First-principles data

Task: estimate the r²SCAN-D4/SMD//B3LYP-D4 with 12 explicit outer waters result for the aqueous equilibrium [Cr(H2O)6]³⁺ + C6H4N3⁻ ⇌ [Cr(C6H5N3)(OH)(H2O)4]²⁺ + H2O (ligand, in any protonation state: benzotriazole) (remark: the same calculation in ωB97M-V/SMD missed its lab check; the method's mean absolute error on like measurements is 1.9 log units).
Answer: log10 of the association constant at 25 °C 5.4

Q: What does r²SCAN-D4/SMD//B3LYP-D4 with no outer waters give for the reaction [Ga(H2O)6]³⁺ + Br⁻ ⇌ [GaBr(H2O)5]²⁺ + H2O in aqueous solution (remark: the same calculation in ωB97M-V/SMD missed its lab check; the method's mean absolute error on like measurements is 8.8 log units)?
A: The log10 of the association constant at 25 °C is 8.5.

Q: What does ωB97M-V/C-PCM//B3LYP-D4 with no outer waters give for the aqueous equilibrium [Y(H2O)8]³⁺ + H2PO4⁻ ⇌ [Y(H2PO4)(H2O)7]²⁺ + H2O (ligand, in any protonation state: phosphate) (remark: the same calculation in ωB97M-V/SMD missed its lab check)?
A: The log10 of the association constant at 25 °C is 11.7.

Task: estimate the PBE0-D3(BJ)/SMD//B3LYP-D4 with no outer waters result for the formation of [Cu(HO2)(H2O)4]⁺ from [Cu(H2O)6]²⁺ and HO2⁻ with release of 2 H2O in aqueous solution (ligand, in any protonation state: peroxide) (remark: the same calculation in ωB97M-V/SMD missed its lab check; the method's mean absolute error on like measurements is 8.8 log units).
Answer: log10 of the association constant at 25 °C 17.6

Q: What does r²SCAN-D4/SMD//B3LYP-D4 with no outer waters give for the aqueous equilibrium [GaF5]²⁻ + F⁻ ⇌ [GaF6]³⁻ (remark: the same calculation in ωB97M-V/SMD missed its lab check; the method's mean absolute error on like measurements is 8.8 log units)?
A: The log10 of the association constant at 25 °C is 5.0.

Task: estimate the ωB97M-V/SMD//B3LYP-D4 with 12 explicit outer waters result for the aqueous complexation of [In(H2O)6]³⁺ with the dianion C5H7NO4²⁻ yielding [In(C5H7NO4)(H2O)3]⁺ plus 3 H2O (ligand, in any protonation state: L-glutamate) (remark: this method missed its lab check; the method's mean absolute error on like measurements is 1.8 log units).
Answer: log10 of the association constant at 25 °C 13.5 and standard Gibbs free energy of reaction at 25 °C -77.1 kJ mol⁻¹

Q: What does ωB97M-V/SMD//B3LYP-D4 with 12 explicit outer waters give for the aqueous equilibrium [Bi(NH3)2(H2O)6]³⁺ + NH3 ⇌ [Bi(NH3)3(H2O)3]³⁺ + 3 H2O (remark: this method missed its lab check; the method's mean absolute error on like measurements is 1.8 log units)?
A: The log10 of the association constant at 25 °C is 0.5 and the standard Gibbs free energy of reaction at 25 °C is -3.1 kJ mol⁻¹.

Task: estimate the ωB97M-V/SMD//B3LYP-D4 with 12 explicit outer waters plus a DLPNO-CCSD(T) correction found without them result for the complexation reaction [PbF2(H2O)] + F⁻ ⇌ [PbF3]⁻ + H2O in aqueous solution (remark: the same calculation in ωB97M-V/SMD missed its lab check; the method's mean absolute error on like measurements is 2.3 log units).
Answer: log10 of the association constant at 25 °C 1.8